First-principles data

Within rev-vdW-DF2, ordered Sn0.2Ge0.1Si0.7 (#160) (under biaxial strain of -3% in the (0001) plane) is found to have a volume of 22.6 Å^3/atom.
Au2Be (#139) was studied in PET-OMAD-S (machine-learned potential), where its volume equals 14.0 Å^3/atom.
Y2O2Se (P-3m1) was studied in HSE06@PBE, where its calculated minimum direct energy gap equals 3.410 eV.
half-Heusler BiNiMg was studied in SevenNet-l3i5 (machine-learned potential) (remark: without LO-TO splitting), where its highest phonon wavenumber at q = 0 (without LO–TO splitting) equals 223 cm⁻¹.
CdLiO2 (#166) was studied in SevenNet-l3i5 (machine-learned potential), where its lowest ω_opt(Γ) (< 0 if imaginary) equals 169.4 cm⁻¹.
Within DFT (PBEsol), Fe4NiMgO8 (#160) (under biaxial strain of -0.8% in the (0001) plane) (remark: not the ground state; doubtful: the cells may be in different spin or electronic states, so their differences needn't come from the stated change) is found to have a DOS within ~0.4 eV of E_F of 0.779 states/eV per atom, a spin polarization near E_F of -61.33 %, a max. atomic spin moment m_s of 3.456 μ_B, a total energy per atom referenced to zero strain of 27.40 meV atom⁻¹ and an average in-plane stress (σ_xx + σ_yy)/2 (tensile > 0) of -2.516 GPa.
t-ZrO2 (uniaxially strained by +1.6% along [100], zero transverse strain) was studied in DFT (LDA), where its calculated energy gap equals 3.82 eV. When unstrained ZrO2 (tetragonal, P42/nmc) is measured, the band gap is 5.8 eV.
Within PET-MAD-S 1.6 (machine-learned potential), Hf3Si3N8 (#44) is found to have a formation energy of -1.28 eV atom⁻¹.
BiGaO3 (C2/m) was studied in DFT (PBEsol), where its formation energy equals -1.52 eV atom⁻¹.
Within DFT (r2SCAN), BiZrBaNaO6 (#129) (-1% [110] uniaxial strain) is found to have a mean transverse strain ε_trans of 0.194 %.
MoHf2N3 (#164) (under biaxial strain of +2.4% in the (0001) plane) was studied in DFT (PBEsol), where its DOS within ~0.2 eV of E_F equals 0.492 states/eV per atom.
Within DFT (PBE), MgInAlO4 (R3m) is found to have a lowest ω_opt(Γ) (< 0 if imaginary) of 117.0 cm⁻¹.
Within DFT (r2SCAN), Pb2ZrTiO6 (P4mm) is found to have a v_t (polycrystal) of 2.437 km s⁻¹ and an elastic-constant Debye temperature T_D of 338.5 K.
gamma-AlH3 (+2% [100] uniaxial strain) was studied in vdW-DF, where its total energy per atom referenced to zero strain equals 0.911 meV atom⁻¹ and its uniaxial tensile stress (negative in compression) equals 1.429 GPa.
Within DFT (r2SCAN), InAg (#166) is found to have a formation energy of 0.02 eV atom⁻¹.
Within GFN1-xTB (tight binding), ordered WS0.5Se1.5 (#187) (P-6m2 ordered phase, 15% dissimilar pairs) is found to have a volume of 18.3 Å^3/atom.
Within DFT (PBE), rhombohedral NbKO3 (under biaxial strain of +0.8% in the (0001) plane) is found to have an electron band mass of 1.14 m_e.
AlRuLa2O6 (#123) (at p = 3 GPa) was studied in DFT (r2SCAN), where its calculated energy gap equals 0.00 eV.
NaSi2N3 (#36) (-2.4% [010] uniaxial strain) was studied in GW (G0W0 from PBE), where its calculated energy gap equals 6.16 eV.
hexagonal NiS (+1.5% [1-100] uniaxial strain) was studied in DFT (PBE), where its mean transverse strain ε_trans equals -0.613 %.
Sn2Ni5Pd (#25) (sheared by +2.25% between the [100] and [010] axes) was studied in MACE-MPA-0 (machine-learned potential), where its total energy per atom referenced to zero strain equals 1.290 meV atom⁻¹ and its shearing stress equals 1.354 GPa.
NbZrO4 (#123) was studied in PBE+D3(BJ)-ATM, where its DOS within ~0.2 eV of E_F equals 0.742 states/eV per atom.
spinel Co2NiS4 was studied in RPBE, where its DOS within ~0.4 eV of E_F equals 0.633 states/eV per atom.
Within DFT (LDA), KGeI3 (#160) is found to have a volume of 39.0 Å^3/atom.
Within DFT (PBEsol), In6P3As2Sb (#156) (under biaxial strain of -1% in the (0001) plane) is found to have a volume of 27.4 Å^3/atom.
Ga5InP3As3 (#6) was studied in DFT (PBEsol), where its a equals 5.607 Å, its b lattice parameter equals 3.964 Å, its c lattice constant equals 11.96 Å, its ρ_calc equals 4.880 g/cc, its average nearest-neighbor distance ⟨d_NN⟩ equals 2.396 Å and its lattice angle β of the conventional cell equals 90.10 °.
CdNiPd2 (#25) (alternating spin-up and spin-down (010) planes) was studied in DFT (LDA) (remark: doubtful), where its DOS within ~0.4 eV of E_F equals 0.950 states/eV per atom.
Within DFT (PBE), a two-dimensional crystal of ordered VSe1.5Te0.5 (fixed Mo2Se3Te cell) is found to have an average nearest-neighbor distance ⟨d_NN⟩ of 2.529 Å, a distance between the outermost atomic planes of 3.455 Å and an avg. NN distance at the V site (6 neighbors) of 2.553 Å.
Within hybrid DFT (HSE06), wurtzite MgTe (under biaxial strain of -0.5% in the (0001) plane) is found to have a calculated energy gap of 3.15 eV. Measurements on unstrained MgTe (β, wurtzite, P63mc) find a band gap of 3.49 eV (direct).
Within rev-vdW-DF2, Ge2SiC (#160) is found to have a volume of 19.6 Å^3/atom.
HgAs2O6 (#162) (under biaxial strain of +1.5% in the (0001) plane) was studied in DFT (PBEsol) (remark: doubtful), where its orientationally averaged electronic relative permittivity ε_r,∞ equals 5.243 and its n_avg (long-wavelength limit, mean over directions) equals 2.290.
Within DFT (PBE), AlGaInP3 (#156) (under biaxial strain of +1% in the (10-10) plane) is found to have a volume of 23.1 Å^3/atom.